ordered Mo0.25W0.75Te2 (space group Pm, #6)
functional: r²SCAN+D3(BJ)
density: 8.874 g/cm³
mean distance to the nearest neighbour: 2.740 Å
lattice constant a: 6.280 Å
lattice constant b: 3.499 Å
lattice constant c: 14.21 Å
β of the conventional cell: 90.75 °

Zr2Se3 (space group R-3)
functional: DFT (r2SCAN)
density: 5.869 g/cm³
mean distance to the nearest neighbour: 2.716 Å
lattice constant a: 6.541 Å
lattice constant c: 19.21 Å
mean distance from Zr to its 6 nearest neighbours: 2.727 Å

Sc5CuSe6S2 (space group R3m)
functional: hybrid DFT (HSE06)
density: 4.156 g/cm³
mean distance to the nearest neighbour: 2.509 Å
lattice constant a: 7.747 Å
lattice constant c: 19.05 Å
mean distance from S to its 4 nearest neighbours: 2.556 Å
mean distance from Se to its 4 nearest neighbours: 2.661 Å

Ca1 Mg1 P2 Se3 Te3 (space group P1, #1)
functional: HSE06+D3
density: 4.246 g/cm³
mean distance to the nearest neighbour: 2.395 Å
lattice constant a: 6.740 Å
lattice constant b: 6.855 Å
lattice constant c: 8.125 Å
mean distance from Se to its nearest neighbour: 2.198 Å

Fe3 Ga2 Ge4 (space group Cmcm, #63)
functional: DFT (r2SCAN)
remark: doubtful
density: 7.787 g/cm³
mean distance to the nearest neighbour: 2.474 Å
lattice constant a: 3.594 Å
lattice constant b: 13.23 Å
lattice constant c: 10.72 Å
mean distance from Ge to its 7 nearest neighbours: 2.552 Å

ordered Na0.5Li0.5O (space group Cmcm, #63)
functional: DFT-PBEsol
density: 2.316 g/cm³
mean distance to the nearest neighbour: 1.843 Å
mean distance from Li to its 6 nearest neighbours: 2.259 Å
mean distance from Na to its 6 nearest neighbours: 2.305 Å

Al1 Ba1 Ca1 O6 Ru1 (space group F-43m, #216)
functional: hybrid DFT (HSE06)
remark: not the ground state
density: 5.791 g/cm³
mean distance to the nearest neighbour: 2.085 Å
lattice constant a: 7.722 Å
mean distance from Ba to its 12 nearest neighbours: 2.730 Å
mean distance from Ca to its 12 nearest neighbours: 2.730 Å

Ba4Zn3CdO4S4 (space group Cm)
functional: DFT-PBEsol
density: 5.053 g/cm³
mean distance to the nearest neighbour: 2.207 Å
lattice constant a: 25.03 Å
lattice constant b: 4.072 Å
lattice constant c: 7.056 Å
β of the conventional cell: 106.4 °

Ru7 Ta5 (space group P-3m1, #164)
functional: DFT (r2SCAN)
density: 14.19 g/cm³
mean distance to the nearest neighbour: 2.634 Å
lattice constant a: 5.189 Å
lattice constant c: 8.092 Å
mean distance from Ta to its 6 nearest neighbours: 2.878 Å

Nb5 Se2 (space group I4/mmm, #139)
functional: r²SCAN+D3(BJ)
density: 7.946 g/cm³
mean distance to the nearest neighbour: 2.732 Å
mean distance from Se to its 6 nearest neighbours: 2.794 Å

ordered WTe2.5Se0.5 (space group P1, #1)
functional: r²SCAN+rVV10
density: 8.957 g/cm³
mean distance to the nearest neighbour: 2.745 Å
lattice constant a: 7.031 Å
lattice constant b: 7.130 Å
lattice constant c: 8.991 Å
mean distance from Te to its 2 nearest neighbours: 2.804 Å

Co3 Fe1 Ni12 (space group Amm2, #38)
functional: DFT (r2SCAN)
density: 9.127 g/cm³
mean distance to the nearest neighbour: 2.449 Å
lattice constant a: 4.922 Å
lattice constant b: 4.923 Å
lattice constant c: 14.07 Å
mean distance from Co to its 12 nearest neighbours: 2.468 Å

Fe1 Pd2 S1 Se1 (space group Ima2, #46)
functional: DFT-PBEsol
density: 8.668 g/cm³
mean distance to the nearest neighbour: 2.284 Å
lattice constant a: 4.966 Å
lattice constant b: 10.17 Å
lattice constant c: 5.762 Å
mean distance from Se to its 7 nearest neighbours: 2.563 Å

Al2 In1 S8 Sr2 V1 (space group P-42m, #111)
functional: hybrid DFT (HSE06)
density: 3.100 g/cm³
mean distance to the nearest neighbour: 2.403 Å
lattice constant a: 7.509 Å
lattice constant c: 6.189 Å
mean distance from V to its 4 nearest neighbours: 2.343 Å
mean distance from In to its 4 nearest neighbours: 2.464 Å

Ag1 Cu1 In2 S3 Te1 (space group Cm, #8)
functional: DFT (r2SCAN)
density: 5.226 g/cm³
mean distance to the nearest neighbour: 2.420 Å
lattice constant a: 8.167 Å
lattice constant b: 8.336 Å
lattice constant c: 7.059 Å
β of the conventional cell: 124.3 °

S1 Sc6 Se1 Te1 (space group Cm, #8)
functional: DFT (r2SCAN)
density: 4.378 g/cm³
mean distance to the nearest neighbour: 2.712 Å
lattice constant a: 11.47 Å
lattice constant b: 3.717 Å
lattice constant c: 9.055 Å
β of the conventional cell: 92.92 °

ordered Mg0.5Hg0.25Zn0.25Se0.25S0.75 (space group Cm, #8)
functional: DFT-PBEsol
density: 4.399 g/cm³
mean distance to the nearest neighbour: 2.398 Å
lattice constant a: 8.120 Å
lattice constant b: 8.099 Å
lattice constant c: 6.916 Å
β of the conventional cell: 125.6 °

Al3 Cu12 Sn1 (space group P-6m2, #187)
functional: DFT (r2SCAN)
density: 7.934 g/cm³
mean distance to the nearest neighbour: 2.560 Å
lattice constant a: 5.244 Å
lattice constant c: 8.457 Å
mean distance from Sn to its 12 nearest neighbours: 2.650 Å
mean distance from Al to its 12 nearest neighbours: 2.607 Å

Ag3 Al8 Ir2 Ni2 Pt1 (space group Amm2, #38)
functional: DFT (r2SCAN)
density: 9.120 g/cm³
mean distance to the nearest neighbour: 2.568 Å
lattice constant a: 6.037 Å
lattice constant b: 6.054 Å
lattice constant c: 12.32 Å
mean distance from Pt to its 12 nearest neighbours: 2.722 Å

Nb4CoRh3 (space group Fmm2)
functional: DFT (r2SCAN)
density: 10.01 g/cm³
mean distance to the nearest neighbour: 2.701 Å
lattice constant a: 5.582 Å
lattice constant b: 9.069 Å
lattice constant c: 9.693 Å
mean distance from Rh to its 12 nearest neighbours: 2.789 Å

Se1 Sn2 Te5 Ti1 (space group Cm, #8)
functional: rev-vdW-DF2
density: 6.238 g/cm³
mean distance to the nearest neighbour: 2.758 Å
lattice constant a: 7.245 Å
lattice constant b: 12.66 Å
β of the conventional cell: 90.67 °
mean distance from Se to its 3 nearest neighbours: 2.746 Å

Ca4ZnCdSi2 (space group P4/mmm)
functional: DFT (r2SCAN)
density: 3.377 g/cm³
mean distance to the nearest neighbour: 3.146 Å
mean distance from Zn to its 8 nearest neighbours: 3.134 Å
mean distance from Cd to its 8 nearest neighbours: 3.182 Å

TiCo2Ga3 (space group Cmcm)
functional: DFT (r2SCAN)
density: 7.527 g/cm³
mean distance to the nearest neighbour: 2.416 Å
lattice constant a: 8.302 Å
lattice constant b: 7.800 Å
lattice constant c: 5.109 Å
mean distance from Ti to its 15 nearest neighbours: 2.895 Å

Ag5 Al9 Cu1 (space group C2, #5)
functional: DFT (r2SCAN)
density: 5.883 g/cm³
mean distance to the nearest neighbour: 2.687 Å
lattice constant a: 4.868 Å
lattice constant b: 13.71 Å
lattice constant c: 7.175 Å
β of the conventional cell: 94.48 °